crystal	space group	system	functional	remark	result
Re$_2$MoO$_9$	Cmmm	F at the O position ($\mathrm{F_{O}}$) (site 3 of 4), dopant: F, 5.56%	PBEsol	doubtful	density of states within about 0.4 eV of the Fermi level 0.356 states/eV per atom
TaMoS4	P-6m2	under -1.2% of biaxial strain in the (0001) plane	r²SCAN+rVV10	-	density of states within about 0.4 eV of the Fermi level 0.318 states/eV per atom
NbCo$_2$Al	P4/mmm	-	rSCAN	-	density of states within about 0.4 eV of the Fermi level 0.695 states/eV per atom
A15 Nb$_3$Pt	Pm$\bar{3}$n	-	r²SCAN	doubtful	density of states within about 0.4 eV of the Fermi level 0.973 states/eV per atom
VSi$_3$C$_4$	P3m1	B at the C position ($\mathrm{B_{C}}$) (site 3 of 4), substituted fraction x = 1/16	PBEsol	-	density of states within about 0.4 eV of the Fermi level 0.274 states/eV per atom; spin polarisation near the Fermi level 28.90 %; net spin moment of the cell 1.91 μB; largest spin moment on one atom 0.515 μB
Hf4S2Se3Te3	P3m1	neutral Se vacancy (site 2 of 3), 36-atom cell	optB88-vdW	-	density of states within about 0.4 eV of the Fermi level 0.290 states/eV per atom
AlNi	R$\bar{3}$m	-	PBEsol	-	density of states within about 0.4 eV of the Fermi level 0.503 states/eV per atom
Ta$_2$Si	I4/mcm	Hf at the Ta position ($\mathrm{Hf_{Ta}}$), dopant: Hf, 25%	LAK	-	density of states within about 0.4 eV of the Fermi level 0.491 states/eV per atom